| formula | symmetry | system | method | local magnetic moment on Rh [μ_B] | V_rel [Å³] | d_min(Rh-C) [Å] | d_min(Rh-Al) [Å] |
|---|---|---|---|---|---|---|---|
| Ta₂AlC | P6₃/mmc | Rh at the Ta position | r2SCAN meta-GGA | 0 | -2.0 | 2.30 | 2.61 |